Calculated properties

When an unsupported (010) nanosheet comprising 2 cationic layers of orthorhombic Pca21-Hf0.5Zr0.5O2 (adsorbate-free, polar along c, Hf and Zr ordered in alternate layers) is calculated with r2SCAN+rVV10 (remark: not checked against measurements; the film left that phase as it relaxed, and what it became depends on the search), the excess normal force per unit width per face along the 5.06 Å cell edge (positive in tension) is -1.63 N/m, the excess in-plane normal force per unit width per face perpendicular to the 5.06 Å cell edge (positive in tension) is -1.93 N/m and the abs. excess shear stress (per face, along the 5.06 Å cell axis) is 0.02 N/m. We ran r2SCAN+rVV10 on an unsupported (101) nanosheet comprising 8 cationic layers of orthorhombic Pca21-ZrO2 (c as polar axis, peroxo groups on both surfaces from 3 additional O per 37 Å² on each) (remark: not checked against measurements; includes the effect of the field from its faces' net charge) and found that its excess normal force per unit width per face along the 5.06 Å cell edge (positive in tension) is -1.83 N/m, its excess in-plane normal force per unit width per face perpendicular to the 5.06 Å cell edge (positive in tension) is 3.26 N/m and its abs. excess shear stress (per face, along the 5.06 Å cell axis) is 0.49 N/m.